Calculated properties

C<sub>14</sub>H<sub>4</sub>Se<sub>12</sub> (P-1) | GW (G0W0@r²SCAN) | theoretical bandgap 2.3 eV
CO<sub>2</sub> (carbon dioxide) (Pbcn) | HLE17 | theoretical bandgap 8.3 eV
CrIBr2 (C2), spins alternating (100) planes | rVV10 | theoretical bandgap 1.2 eV
PdNi4Cu4In3 (P3m1) | r²SCAN+rVV10 | theoretical bandgap 0.0 eV
LaPbN (P4/nmm) | SG4 | theoretical bandgap 0.0 eV
NaRb<sub>4</sub>H<sub>5</sub> (R-3m) | HSE06 | theoretical bandgap 3.9 eV
ScAgSe<sub>2</sub> (P3m1), in the AgAlSe<sub>2</sub> lattice | HSE06 | theoretical bandgap 1.5 eV
ScSi2 (I41/amd) | HSEsol | theoretical bandgap 0.0 eV
Li6PO5I (F-43m) | QSGW | theoretical bandgap 9.1 eV
AlCsTe<sub>2</sub> (Immm), at 2 GPa | HSE06 | theoretical bandgap 2.1 eV
PdPtNi<sub>4</sub>Mn<sub>2</sub> (Pmmm), (001) plane strained biaxially by +1.5% | HSE06 | theoretical bandgap 0.0 eV
NiRbCsBr<sub>5</sub> (Imm2), in the CsRbNiCl<sub>5</sub> lattice | WC | theoretical bandgap 0.2 eV
thoreaulite (SnTa<sub>2</sub>O<sub>6</sub>), (010) plane strained biaxially by -1.5% | SCAN+rVV10 | theoretical bandgap 2.4 eV
C<sub>12</sub>H<sub>10</sub>S<sub>2</sub> (P2<sub>1</sub>/c) | HISS | theoretical bandgap 3.3 eV
Fe<sub>5</sub>Ca (P6/mmm) | r2SCAN | theoretical bandgap 0.0 eV
MoO3 (Cmcm), +2% uniaxial strain along [100] | GW (G0W0@r²SCAN) | theoretical bandgap 0.7 eV [experimental value: unstrained MoO3 (α, Pnma): band gap = 3.1 eV]
CdBH<sub>5</sub> (C2/c), (001) plane strained biaxially by -1.5% | WC | theoretical bandgap 2.2 eV
Mg<sub>2</sub>SnPb<sub>2</sub>Se<sub>5</sub> (I4mm) | HSE06 | theoretical bandgap 1.0 eV
Mo<sub>7</sub>Mn (P4/mmm), (100) plane strained biaxially by +0.8% | LDA | theoretical bandgap 0.0 eV
HfZr2SnTe8 (P2/m) | HISS | theoretical bandgap 0.0 eV
In<sub>4</sub>AuAg<sub>2</sub> (C2/m) | LDA (VWN) | theoretical bandgap 0.0 eV
Pb3SSe2 (P-3m1), -1.5% biaxial strain in the (0001) plane | PBEsol0 | theoretical bandgap 0.9 eV
C<sub>7</sub>H<sub>5</sub>P (Pc) | DD-PBE0 | theoretical bandgap 5.1 eV
LaMg<sub>4</sub>Sr<sub>3</sub> (P4/mmm) | HSE06 | theoretical bandgap 0.0 eV